1. P4₂/mnm SnO₂(100)/Cmce KO(110) interface: r2SCAN+rVV10 with HSE06 band edges valence offset (film less substrate) -2.63 eV, conduction offset (film less substrate) -4.01 eV
2. P4/nmm LaOBr(001)/P4/nmm PbClF(001) interface: r2SCAN+rVV10 with HSE06 band edges valence offset (film less substrate) 0.545 eV, conduction offset (film less substrate) 1.28 eV
3. R-3m RbLaSe2(0001) on P-3m1 CaI2(0001): r2SCAN+rVV10 with HSE06 band edges valence offset (film less substrate) 3.69 eV, conduction offset (film less substrate) 2.28 eV
4. F-43m CuI(100)/Cmcm BaZnOS(010) interface: r2SCAN+rVV10 with HSE06 band edges valence offset (film less substrate) 1.79 eV, conduction offset (film less substrate) 0.964 eV
5. Pm-3m KMgF₃(100)/Fd-3m Si(100) interface, lattice match 2: r2SCAN+rVV10 with HSE06 band edges valence offset (film less substrate) -4.83 eV, conduction offset (film less substrate) 3.86 eV
6. C2/c MgGeO3(11-1) on Pmn21 Cu2CdGeS4(010): r2SCAN+rVV10 with HSE06 band edges valence offset (film less substrate) -1.12 eV, conduction offset (film less substrate) 1.77 eV
7. Cc Cu₂GeS₃(010)/Pnma CaTiO₃(100) interface: r2SCAN+rVV10 with HSE06 band edges valence offset (film less substrate) 3.27 eV, conduction offset (film less substrate) 0.572 eV
8. P-4m2 AlInAs₂(100) [zincblende (110)]/P2₁/c Ba₃As₁₄(010) interface: r2SCAN+rVV10 with HSE06 band edges valence offset (film less substrate) 0.0606 eV, conduction offset (film less substrate) -0.300 eV
9. P-3m1 CaMg2As2(0001) on P42/mnm GeO2(100): r2SCAN+rVV10 with HSE06 band edges valence offset (film less substrate) 3.48 eV, conduction offset (film less substrate) 1.58 eV
10. Pm-3m Mg3NF3(100) on Pm-3m SrZrO3(100): r2SCAN+rVV10 with HSE06 band edges valence offset (film less substrate) 0.284 eV, conduction offset (film less substrate) 0.918 eV
11. P4₃2₁2 SiO₂(001)/Fd-3m Si(100) interface, lattice match 2: r2SCAN+rVV10 with HSE06 band edges valence offset (film less substrate) -3.94 eV, conduction offset (film less substrate) 2.53 eV; vs experiment: the interface of Si with SiO2: conduction band offset 3.2 eV (SiO2's edge is the higher, thermal oxide on Si); the interface of SiO2 with Si: valence band offset 4.9 eV (in size, no intralayer, synchrotron photoemission)
12. I-42d SiO₂(001)/R-3m BaTiF₆(01-12) interface, lattice match 3: r2SCAN+rVV10 with HSE06 band edges valence offset (film less substrate) 0.802 eV, conduction offset (film less substrate) 1.99 eV